Simulation summary

- ClGaTe in No. 1: an independent-particle absorption spectrum (r2SCAN+D4, shifted to HSE06's gap) (remark: by direct transitions alone, 0.22 eV above the indirect gap) photon energy at which the absorption coefficient reaches 1 μm⁻¹ 3.58 eV